formula & system & functional & remark & gallium-71 quadrupolar coupling C_Q [MHz] \\
\hline
InGaZnO$_4$ quenched into the amorphous state at 3 K ps⁻¹ & Ga atom (bonded to 5 O; to 4 O without the defect; 3.32 Å from the defect) at an O vacancy (charge 0; the missing O was bonded to 2 In and 1 Zn; nearest metals Zn at 1.6 Å, In at 1.9 Å, In at 1.9 Å, Ga at 3.3 Å and Zn at 3.6 Å) & HSE06 on r²SCAN geometries & such values missed their lab check; a learned potential made the glass & -13.1 \\